Computed values

At the ωB97M-V//ωB97X-D3(BJ) level, the reaction SnHF(g) + e⁻ → SnH(g) + F⁻(g) (remark: not checked against measurements) shows a thermochemical threshold energy at 0 K of 1.58 eV. According to rev-vdW-DF2, atomic hydrogen adsorbed on ruthenium (0001) with CO preadsorbed at 7.5 per nm² (slab cell with a surface area of 1.59 nm²) (remark: this method missed its lab check on clean surfaces; the clean surface's cell may differ in width) has a change in adsorption energy from the clean surface (positive if weaker) of 0.11 eV. According to LDA, zinc blende AlN co-doped with 25% Zn and 25% Si on the cation sites (stress-free, Al₂₄Zn₁₂Si₁₂N₄₈ SQS supercell, one configuration) (remark: not checked against measurements) has an energy relative to the wurtzite phase of 7.5 meV per formula unit. At the r2SCAN+rVV10 level, a free-standing (0001) film of 4 cation layers cut from layered hexagonal (P63/mmc) AlN (Miller indices referred to a 3.3 × 3.3 × 4.1 Å cell, clean surface) (remark: not checked against measurements) shows a surface energy (mean of both faces) of 1.2 J/m2, an energy relative to the bulk wurtzite (P63mc) phase of 554.4 meV per cation, an energy of the crystal that it was cut from relative to the bulk wurtzite (P63mc) phase of 211.8 meV per cation and a magnitude of the difference between its faces' vacuum levels of 0.00 eV. According to ωB97M-V//ωB97X-D3(BJ), the gas-phase dissociation SiF3(OtBu)⁻ (in loosely held pieces) → SiF2(OtBu)⁻ + F (remark: not checked against measurements) has a dissociation energy at 0 K of 5.12 eV. At the HSE level, a Zn atom (bonded to 4 O at 1.93 to 2.07 Å; 6.7 Å into the amorphous InGa3Zn2O8 from the interface) in a stack of amorphous InGa₃Zn₂O₈ capped with amorphous HfO₂ (remark: one small model of the interface) shows an intrinsic-atomic-orbital (IAO) charge of Zn (ground state) of 1.54 e. At the r2SCAN+rVV10 level, the reaction MoOF5* + H2 → MoHF5(OH)* on amorphous Al2O3 with 7.2 OH per nm², carrying the product of MoF6 → MoF5* + F* (with one of the surface's O pulled off it and onto the Mo in the product's settled form, so that the unit has no bond to the surface) (in-plane cell area 1.11 nm²) (remark: one patch of a glass that a learned potential made; the precursor's own reaction is doubtful; the slab has a lower form) shows a Bader charge of the reacting O atom at the transition state of -0.85 e and a Bader charge of the reacting Mo atom at the transition state of 2.97 e. At the LAK level, bcc Rb (r²SCAN geometry) shows a product ρλ of resistivity and mean free path (constant mean free path) of 26.4 ×10⁻¹⁶ Ω m². At the transition-state theory on optB88-vdW//r2SCAN+rVV10 level, p-toluidine adsorbed on TiN(100) (clean surface) (in-plane cell area 1.16 nm²) (remark: not checked against measurements) shows a Arrhenius activation energy of molecular desorption (250 °C) of 1.38 eV, a log10 of the rate constant of molecular desorption in s⁻¹ (150 °C) of 1.9, a log10 of the rate constant of molecular desorption in s⁻¹ (250 °C) of 5.1, a log10 of the rate constant of molecular desorption in s⁻¹ (350 °C) of 7.2 and a log10 of the rate constant of molecular desorption in s⁻¹ (450 °C) of 8.7. According to GGA-PBEsol, a Cl-for-P substitution in zinc-blende AlP [F4̄3m, #216] (defect charge of +2) has an on-site force constant of Cl (in any direction) of 2.3 eV/Å². At the scalar-relativistic LDA level, an isolated pair of neutral As and I atoms (lowest electronic state found, spin-unrestricted) (remark: unlike r2SCAN's) shows a net number of unpaired spins (0.35 Å apart) of 2, a net number of unpaired spins (0.4 Å apart) of 2 and a net number of unpaired spins (0.6 Å apart) of 2. At the r²SCAN level, the complex formed by Se on a lattice site and O in an interstitial position in Si (overall spin moment 1 μB when the defect charge is +1, 0 μB when it is 0) shows a mass-weighted displacement ΔQ between the charge states (+1/0) of 0.42 amu^½ Å and a largest displacement of an atom between the charge states (+1/0) of 0.03 Å. At the B3LYP-D4/C-PCM level, the first transition state in the aqueous cleavage of the Sn-O bond of Sn(OH)3-OGa(OH)2(H2O) (a cluster model of an oxide of In, Ga, Zn or Sn, such as IGZO or ITO) by F⁻ (3 further explicit waters, etchant at 1 mol/L, a path on which the metal first binds the new group; at this point: Sn-F forms and H transfer) shows a Sn-O distance (bond to the leaving group) of 2.153 Å, a magnitude of the imaginary frequency of 69 cm-1, a Sn-F distance (forming bond) of 2.978 Å and an angle between the forming bond and the bond to the leaving group of 87 degrees. At the HSE06 on r2SCAN geometries level, an H atom (neighbours In at 1.70 Å (which has 5 O), Ga at 1.88 Å (4 O); nearest O at 2.11 and 2.61 Å) at interstitial H (charge -1; as H on metal; nearest metals In at 1.7 Å, Ga at 1.9 Å, Zn at 2.9 Å, Ga at 3.0 Å and Ga at 3.2 Å) in amorphous In-Ga-Zn oxide (In:Ga:Zn = 3:1:2) (remark: such values missed their lab check, which had only other elements; a learned potential made the glass; usually not the lowest form at this charge) shows a quadrupole coupling C_Q of ²H of 0.076 MHz and a field-gradient asymmetry η of 0.18. According to HSE, the Σ3 (771)/(113)[1-10] asymmetric tilt grain boundary in diamond-cubic C (remark: not checked against measurements; a lower structure may exist; may depend on the cell's size) has a grain boundary energy of 2.326 J/m². According to ωB97M-V//ωB97X-D3(BJ), the gas-phase reaction HfCpCl3 + Si(NH2)(OSiH3)3 → Hf(NHSi(OSiH3)3)Cl3 + CpH (second reactant: a molecular model of an amino group on oxide; surface modeled: silicon oxynitride) (remark: another of the model's groups binds in the highest saddle, which may lie too low) has a Eckart tunneling factor at the highest transition state (100 °C) of 3, a Eckart tunneling factor at the highest transition state (200 °C) of 1.9, a Eckart tunneling factor at the highest transition state (300 °C) of 1.6 and a Eckart tunneling factor at the highest transition state (400 °C) of 1.4. According to PBE0-D3(BJ), the gas-phase reaction In(NEtMe) → InH + MeN=CHMe has a magnitude of the transition state's imaginary frequency of 533 cm-1, a C-H distance in the transition state (breaking bond) of 1.852 Å, a In-N distance in the transition state (breaking bond) of 2.438 Å and a In-H distance in the transition state (forming bond) of 1.950 Å. At the r2SCAN on r2SCAN+rVV10 geometries level, a free-standing (110) film of 8 cation layers cut from polar orthorhombic (Pca21) HfO2 (polar axis c, with 3 H2O taken up on each face per 36 Å² cell) (remark: the same calculation in r2SCAN+rVV10 missed its lab check) shows a surface energy (mean of both faces, relative to the crystal and free H2O at 0 K) of -0.4 J/m2 and an energy change from the bare film (per H2O taken up, negative if favorable) of -1.667 eV. According to RPBE//r2SCAN+rVV10, the etch step *TiCl2 + *O + HF(g) + HF(g) → *TiCl2-F + *O-H + HF(g) (HF splitting its H-F bond over TiCl2 and O, with a second HF as the proton's relay) on chlorinated rutile TiO2(110), with 2.6 terminal Cl and 2.6 bridging Cl per nm² (at a site where one Ti atom starts bonded to O at 1.83, O at 1.84, O at 1.96, O at 2.01, Cl at 2.47, Cl at 2.50 Å, 1.15 nm² cell) (remark: not checked against measurements; includes the strain of a crowded layer; other bonds change too; sensitive to the slab's thickness; the product isn't quite the equation's) has a reaction energy (from the separated reactants to the separated products) of 0.23 eV, a reaction energy (from the separated reactants to the adsorbed products, before desorption) of -0.09 eV and a desorption energy of the gaseous product of 0.33 eV. According to RPBE on r2SCAN geometries, Sn diffusion via vacancies in CuAl₂ [I4/mcm, #140] (Al sublattice, paired with V_Al, rich limits at the elemental references or the onset of spontaneous vacancy formation, other compounds not considered) (remark: the same calculation in r2SCAN missed its lab check; an upper bound; diffusion in real samples may be far faster) has an activation energy of diffusion with equilibrium vacancies (Cu-rich) of 1.53 eV and an activation energy of diffusion with equilibrium vacancies (Al-rich) of 1.76 eV. According to rev-vdW-DF2, SiICH₃* on Si-terminated TiSi(210) (cell axes b < c < a) (remark: some starts fell apart, so it may be short-lived) has a shortest bond from adsorbate Si to surface Si of 2.45 Å, a shortest bond from adsorbate Si to surface Ti of 2.47 Å, a shortest bond from adsorbate I to surface Ti of 2.85 Å, a C-H bond length within the adsorbate of 1.10 Å, a C-Si bond length within the adsorbate of 1.90 Å and a Si-I bond length within the adsorbate of 2.70 Å. At the r²SCAN level, an O atom (bonded to 2 In and 2 Zn; 2.74 Å from the defect) at an O vacancy (charge +2; the missing O was bonded to 3 In and 2 Zn; nearest metals In at 2.5 Å, In at 2.5 Å, Zn at 2.5 Å, In at 2.6 Å and Zn at 2.7 Å) in non-crystalline In-Zn oxide of metal composition In:Zn = 1:5 (remark: not checked against measurements; a learned potential made the glass; without the cell's charged background, about 0.2 eV higher per unit of positive charge; with the core hole its sign may differ) shows an initial-state O 1s binding-energy shift (relative to its element's mean in the defect-free film) of 0.04 eV and an initial-state O 1s binding-energy shift (relative to the same atom without the defect) of 0.38 eV. According to optB88-vdW//r2SCAN+rVV10, tetrakis(ethylmethylamido)hafnium adsorbed on a full inhibitor layer of butanal (bound by butanal → C4H7O* + ½ H2; 4.0 per nm²), less one molecule per cell, on W(110) (clean surface) (in-plane cell area 1.48 nm²) (remark: not checked against measurements) has a molecular adsorption energy (negative if bound) of -1.35 eV. At the r2SCAN+rVV10 level, RuO4 adsorbed on a full inhibitor layer of diethyl sulfide (bound by Et2S → C4H9S* + ½ H2; 2.7 per nm²) on Cu(111) (clean surface) (in-plane cell area 1.48 nm²) (remark: the inhibitors move aside, over an unknown barrier) shows a shortest distance from the molecule's O to the surface's Cu of 1.97 Å, a height of the precursor's Ru above the undisturbed layer's top heavy atom of -1.3 Å and a net Bader charge of the adsorbed molecule of -2.14 e.